Calculated properties

an N vacancy near the interface of HfO2 on GaN(0001), 1.5 Å into the GaN from interface 1, the Ga face, (0001), of GaN against HfO2, at a site bonded to 4 Ga by HSE06 hybrid DFT (remark: one site in one model; shallow levels aren't counted; the defect moves or rebonds away from this site; includes a wider rearrangement of the stack) => equilibrium charge state with E_F = E_VBM of GaN 3 e, q(E_F = E_CBM), GaN 1 e
V_Ga near the SiO2/GaN(1-100) interface, 6.2 Å inside the GaN layer from interface no. 2, 4-fold N coordination by r2SCAN meta-GGA (remark: one site in one model; shallow levels aren't counted; the defect moves or rebonds away from this site) => equilibrium charge state with E_F = E_VBM of GaN 3 e, q(E_F = E_CBM), GaN -3 e
interstitial H near the interface of pseudomorphic Al0.5Ga0.5N on GaN(0001), 2.4 Å into the Al0.5Ga0.5N from interface 1, the Ga face, (0001), of GaN against Al0.5Ga0.5N, bonded to 1 N at charge +1, bonded to 1 Al + 2 Ga at charge -1 by HISS (remark: one site in one model; shallow levels aren't counted) => equilibrium charge state with E_F = E_VBM of GaN 1 e, q(E_F = E_CBM), GaN -1 e
substitutional O replacing the dangling-bond N of the Ga3 back-bonded site near a Si3N4–polar GaN interface, N-face GaN(000-1)/Si3N4, interface no. 2, 1.1 Å on the GaN side by HISS (remark: one site in one model; shallow levels aren't counted; the carrier is trapped on other atoms nearby) => equilibrium charge state with E_F = E_VBM of GaN 1 e, q(E_F = E_CBM), GaN 0.00 e